Calculated properties

When monoclinic Pt-Cu-Sn compound Pt3CuSn (space group C2/c) is calculated with r2SCAN meta-GGA, the mean Bader charge (Pt) is -0.50 e, the mean Bader charge (Cu) is 0.37 e and the mean Bader charge (Sn) is 1.14 e. We ran r²SCAN shifted to the HSE06 gap on trigonal Ru3PtY2Ba6O18 (space group P3m1) and found that its refractive index at 589 nm (across c) is 2.30 and its refractive index at 589 nm (along c) is 3.01. When monoclinic Cu2AgHS2O10 (space group C2/m) is calculated with r²SCAN shifted to the HSE06 gap, the computed onset above band gap is 0.22 eV, the onset of direct absorption at 10 per μm is 1.73 eV, the direct absorption at 589 nm is 34 per μm and the efficiency of an ideal solar cell 0.5 μm thick by direct absorption is 24.9 %. When trigonal RaRh2O6 (radium rhodium oxide) (space group P-31m) is calculated with r2SCAN meta-GGA, the net magnetic moment is 0.00 μB/atom. When rhombohedral SrSn4P6O24 (space group R-3) is calculated with r2SCAN meta-GGA, the field gradient Vzz (Sr) is -11.6 ×10²¹ V/m², the field gradient's asymmetry (Sr) is 0.00, the quadrupole coupling size (Sr) is 85.3 MHz, the highest NQR line (Sr) is 14.2 MHz, the field gradient Vzz (P) is -1.18 ×10²¹ V/m² and the field gradient's asymmetry (P) is 0.57. When rhombohedral Rb3Be2F8 (rubidium beryllium fluoride) (space group R-3m) is calculated with r2SCAN meta-GGA, the formation energy is -3.04 eV/atom. We ran r²SCAN+rVV10 on monoclinic Fr3TlCl4 (francium thallium chloride) (space group P2/c) and found that its electrons per atom (filled shells, Tl 6s) is 2.0, its band centre from the valence band top (filled shells, Tl 6s) is -3.01 eV, its electrons per atom (filled shells, Tl 6p) is 0.7, its electrons per atom (filled shells, Cl 3p) is 5.7 and its band centre from the valence band top (filled shells, Cl 3p) is -1.09 eV. When orthorhombic ordered Mg0.5Zn0.5Ga2 (space group Pmmm) is calculated with r2SCAN meta-GGA, the mean Bader basin volume (Mg) is 6.8 Å³, the mean Bader basin volume (Zn) is 15.4 Å³ and the mean Bader basin volume (Ga) is 20.6 Å³.